Computed values

crystal  symmetry  case  functional  result
orthorhombic NaNO₂ (sodium nitrite)  Imm2  -  r2SCAN  square root of the a-axis mean-square displacement of Na at 298 K 0.158 Å; Na rms displacement from equilibrium along b, ⟨u_b²⟩^(1/2), at 298 K 0.134 Å; square root of the c-axis mean-square displacement (MSD) of Na at 298 K 0.138 Å; square root of the a-axis mean-square displacement of N at 298 K 0.172 Å; N rms displacement from equilibrium along b, ⟨u_b²⟩^(1/2), at 298 K 0.128 Å; square root of the c-axis mean-square displacement (MSD) of N at 298 K 0.126 Å
wurtzite beryllium telluride  P6₃mc  electrons  HSE06 + spin-orbit coupling  maximum power factor per unit relaxation time (PF/τ) for Seebeck magnitudes ≥ 100 μV/K at 300 K 44 ×10¹⁰ W/(m K² s)